La3NiAl5 (space group P-62m, hexagonal) by r²SCAN → E_form -0.46 eV/atom
BiFeF6 (space group R-3, rhombohedral) by r²SCAN+U → E_form -2.58 eV/atom
CoNi2Zn (space group P4/mmm) by r²SCAN → E_form -0.10 eV/atom
Sr2Pd5Cu2Sb (space group P4/mbm, tetragonal) by r²SCAN → E_form -0.53 eV/atom
C5H10 (space group P21/c) by r²SCAN+rVV10 → E_form -0.16 eV/atom
RhPtBi2 (space group P-3m1, trigonal) by r²SCAN → E_form -0.23 eV/atom
Sr6ZnBi2 (space group P-62m, hexagonal) by r²SCAN+rVV10 → E_form -0.65 eV/atom
Ra4PbS5 (space group I4, tetragonal) by r²SCAN+rVV10 → E_form -1.96 eV/atom